DFT results

We ran r²SCAN+rVV10 on acetone adsorbed on bare Ru(0001) (not dissociated, surface concentration 0.99E14 cm-2) and found that its shortest bond from adsorbate O to surface Ru is 2.13 Å, its shortest bond from adsorbate C to surface Ru is 2.12 Å, its largest change in C-O bond length on adsorption is 0.190 Å and its largest change in C-H bond length on adsorption is 0.013 Å.